crystal, space group, system, theory, result
cubic ordered Hf₀.₇₅Zr₀.₂₅C, Pm3̄m, -, r2SCAN, mass density 11.08 g/cm3; ΔE vs. competing phases 4 meV atom⁻¹; crystal binding energy relative to isolated atoms 7.97 eV/atom; DOS at the Fermi level 0.12 per eV per atom
AlBN2, P-4m2, "temperature: 300, grain: 20", r2SCAN, "κ_L,c(300 K) from DFT (r2SCAN) + phonon BTE 76.75 W/m-K"
Cu3TiTa3O11, R-3c, temperature: 300, r2SCAN+U, "lattice thermal conductivity along the most conductive direction at 300 K (BTE, r2SCAN+U) 1.93 W/m-K; average κ_L at 300 K without isotope scattering (r2SCAN+U, phonon BTE) 1.73 W/m-K; four-phonon scattering fraction for heat-carrying modes at 300 K from the Boltzmann transport equation with r2SCAN+U 20.3 %; MFP above which phonons contribute half of κ_L at 300 K from the Boltzmann transport equation with r²SCAN+U 2.1 nm; κ_ph,a (300 K, r2SCAN+U BTE) 1.61 W/m-K; lattice thermal conductivity along the b axis at 300 K (BTE, r2SCAN+U) 1.61 W/m-K"
orthorhombic B8 Re1 Ta1 Y2, Pmc2₁, -, r2SCAN, formation energy -0.72 eV/atom
monoclinic Na2 Pb1 Sn4 Zn1, Cc, -, r2SCAN, largest principal value of the r2SCAN BTE lattice thermal conductivity tensor at 300 K 0.81 W/m-K
tetragonal Bi1 Sb1 Te2 Y2, P4/nmm, -, r2SCAN+rVV10, bulk modulus K 65 GPa
cubic Cd6 Sb12 Si5, I4̄3m, -, r2SCAN, volume per atom 33.8 Å3/atom
B18O21N4, R32, -, HSE06, magnetic moment 0.00 μB/atom
orthorhombic Cr1 Ni2 O8 W1 (211) surface, Pmma, -, r2SCAN, VBM depth below vacuum 7.34 eV
orthorhombic Ba1 Cs1 P1, Pbcn, -, r2SCAN+rVV10, calculated electronic band gap 1.57 eV
monoclinic Ba2 C3, C2/m, -, r2SCAN, calculated electronic band gap 0.33 eV
trigonal Hg3 Mo8 Se16 (0001) surface, P3̄m1, -, r2SCAN+rVV10, VBM depth below vacuum 5.37 eV